{"formula": "single Ir atom adsorbed on Au(111) at a biaxial strain of −1.5%", "xc": "r2SCAN+rVV10", "remark": "functionals disagree on its spin", "distance to the closest Au atom at the transition state for the easiest surface hop [Å]": 2.55, "zTS − z_top(clean) for the lowest-barrier hop [Å]": 1.84, "net Bader charge at the saddle point of the lowest-energy hopping path [e]": 0.03, "Hirshfeld spin moment (absolute value) of the diffusing adatom at the top of the lowest hopping barrier [μB]": 1.41}